Calculations on Au2CdGeSe2S2 [P1] with rev-vdW-DF2 yield a directional harmonic mean hole mass ⟨1/mh*⟩⁻¹ of 0.671 m₀.
With HISS, we obtain for Y2CuAu [Fm-3m] (in the Y2CuGa lattice) (remark: without LO-TO splitting) a highest-frequency Γ mode without LO–TO splitting of 171 cm-1.
Calculations on In4AlN5 [R3m] with r2SCAN yield a directional harmonic mean hole mass ⟨1/mh*⟩⁻¹ of 0.132 m₀.
With r2SCAN, we obtain for Ag10PtAu [Fmmm] (biaxially strained by -1.5% in the (100) plane) a DOS within ~0.4 eV of EF of 0.256 states/eV per atom, an elastic strain energy of 3.655 meV atom⁻¹ and an average in-plane stress (σxx + σyy)/2 (tensile > 0) of -2.390 GPa.
Calculations on K3AuSeS [R3c] with r2SCAN+D3(BJ) yield a calculated VBM–CBM gap of 2.77 eV.
Calculations on Na3Ca3AsSb2 [P-62m] with r2SCAN yield a calculated VBM–CBM gap of 1.61 eV.
Calculations on TiCoS2 [P-31m] with WC (remark: doubtful: it includes the strain energy of another functional's geometry) yield a ΔE_mix vs. P63/mmc TiS and P63/mmc CoS of 123.4 meV atom⁻¹.
With optB88-vdW, we obtain for TaAl2 [Pmmn] a volume per atom of 17.1 Å³/atom.
With PET-OMat-S (machine-learned potential), we obtain for Co3Ga2B2 [Cmmm] (in the Co3Al2B2 lattice) (remark: without LO-TO splitting) a highest-frequency Γ mode without LO–TO splitting of 877 cm-1.
With HSE12s, we obtain for LaInO3 [P21/m] a calculated VBM–CBM gap of 4.01 eV.
With MACE-MPA-0 (machine-learned potential), we obtain for CdHg5Se2Te4 [Cm] (under 3 GPa) a volume per atom of 32.5 Å³/atom.
Calculations on WAlS4 [Cmmm] ([100], [001] shear strain component = +5.4%) with optB88-vdW yield a lowest optical phonon frequency at Γ (imaginary shown as negative) of -126.1 cm-1.